With PBEsol+DMFT, we obtain for NbIr₂ (001) [I4₁/amd] (6.0 Å slab) a calculated band gap of 0.00 eV.

Calculations on Ni3Si [Pm-3m] with SG4 yield a mean density of states in a window of roughly ±0.4 eV centred on EF of 0.639 states/eV per atom.

Calculations on Hg substituting for Ga in GaS [R-3m] (1 in 14) with r²SCAN+D3(BJ) yield an a-axis length of 3.626 angstrom, a c-axis length of 22.84 angstrom, an avg. dopant–NN distance (4 neighbors) of 2.560 angstrom and a relative change in volume per atom of 0.400 %.

Calculations on the (001) surface of Sc2Mo2C3 [C2/m] (5.2 Å film) with DFT (PBEsol) yield a surface energy σ of 2.26 J m⁻².

With hybrid DFT (HSE06), we obtain for BeCdSe₂ [Pmc2₁] an a-axis length of 3.898 angstrom, a unit-cell parameter b of 7.012 angstrom, a c-axis length of 6.541 angstrom, a crystal density of 5.189 g/cm^3, a mean NN distance of 2.344 angstrom and a minimum nearest-neighbour distance of 2.224 angstrom.

Calculations on ordered Sn₀.₅Ge₀.₅SeTe [P1] with DFT (LDA) (remark: doubtful: it includes the strain energy of another functional's geometry) yield an alloy formation enthalpy from the C2 parent compounds GeSeTe and SnSeTe of 14.60 meV/atom.

With hybrid DFT (HSE06), we obtain for GeSc2Te4 [I-4m2] a calculated band gap of 0.81 eV.

With BEEF-vdW, we obtain for Co4Pt4Ni5Rh [Pm] a magnetization M of 0.86 μB/atom.

With hybrid DFT (HSE06), we obtain for a neutral Pt vacancy in Zr2PtNiGe4 [Pm] (32-atom cell) (remark: doubtful: the cell, or its vacuum, may be too small for this result) a mean density of states in a window of roughly ±0.4 eV centred on EF of 0.438 states/eV per atom.

With optPBE-vdW, we obtain for neutral copper on the gold site (site 5 of 5) in Au₁₂Cu₃Zn [P4/mmm] (supercell size: 32 atoms) a mean density of states in a window of roughly ±0.4 eV centred on EF of 0.295 states/eV per atom.

Calculations on a carbon-for-nitrogen substitution (site 6 of 8) in ordered Ga₀.₈₇₅Al₀.₁₂₅N [P3m1] (12.5% C-doped) with DFT (LDA) (remark: doubtful: the k-mesh, or the interpolation on it, may be too coarse) yield a calculated maximum gap around the Fermi energy of 0.674 eV.

Calculations on S substituting for Te in a sheet of Zr3Se4Te2 (10% S) with DFT (LDA) yield an EA of 5.29 eV.